low-density non-crystalline InGaZnO4 (mass density 4.75 g/cm³), In atom (neighbours O at 2.07, 2.11, 2.11, 2.18 and 2.27 Å; nearest metal Zn at 3.28 Å; 3.51 Å from the defect) at an O vacancy holding one H (charge 0; as H on metal; the missing O was bonded to 1 In and 3 Zn; nearest metals Zn at 1.8 Å, Zn at 1.9 Å, In at 2.1 Å, Zn at 2.3 Å and Zn at 3.4 Å) by LAK on r2SCAN geometries (remark: not checked against measurements; a learned potential made the glass; the isotropic part lacks core polarization; this form is never the stable one in HSE06) => A_iso(¹¹⁵In) 35.2 MHz, smallest-magnitude principal value of the ¹¹⁵In hyperfine tensor 34.7 MHz, intermediate-magnitude principal value of the ¹¹⁵In hyperfine tensor 34.9 MHz, ¹¹⁵In HFCC (largest-magnitude principal component) 36.1 MHz